[r2SCAN with independent particles and HSE06's gap, at 589 nm] Nb3 O6 Zr1 (space group R-3), gap: HSE06, wavelength: 589, thickness: 500: sub-direct-gap refractive index n(589 nm) = 3.06, birefringence Δn at 589 nm for a photon energy below the direct gap = 0.080
[r2SCAN with independent particles and HSE06's gap, at 589 nm] monoclinic hafnium molybdate (space group C2/c), gap: HSE06, wavelength: 589, thickness: 500: sub-direct-gap refractive index n(589 nm) = 2.227, birefringence Δn at 589 nm for a photon energy below the direct gap = 0.171
[r2SCAN with independent particles and G0W0's gap, at 589 nm] wurtzite zinc sulfide, gap: G0W0, wavelength: 589, thickness: 500: sub-direct-gap refractive index n(589 nm) = 2.32, birefringence Δn at 589 nm for a photon energy below the direct gap = 0.017
[r2SCAN with independent particles and HSE06's gap, at 589 nm] strontium gallium tantalate (space group I4/m), gap: HSE06, wavelength: 589, thickness: 500: sub-direct-gap refractive index n(589 nm) = 2.024, birefringence Δn at 589 nm for a photon energy below the direct gap = 0.007
[r2SCAN with independent particles and HSE06's gap, at 589 nm] cesium zirconate (space group Cmcm), gap: HSE06, wavelength: 589, thickness: 500: sub-direct-gap refractive index n(589 nm) = 1.849, birefringence Δn at 589 nm for a photon energy below the direct gap = 0.057
[r2SCAN+U with independent particles and HSE06's gap, at 589 nm] O4 Ti1 V2 (space group Fd-3m), gap: HSE06, wavelength: 589, thickness: 50: sub-direct-gap refractive index n(589 nm) = 2.99, birefringence Δn at 589 nm for a photon energy below the direct gap = 0.122
[r2SCAN with independent particles and G0W0's gap, at 589 nm] strontium indate (space group Pnma), gap: G0W0, wavelength: 589, thickness: 500: sub-direct-gap refractive index n(589 nm) = 1.978, birefringence Δn at 589 nm for a photon energy below the direct gap = 0.031
[r2SCAN with independent particles and r2SCAN's gap, at 589 nm] zinc silicate (space group R-3), gap: own, wavelength: 589, thickness: 500: sub-direct-gap refractive index n(589 nm) = 1.76, birefringence Δn at 589 nm for a photon energy below the direct gap = 0.022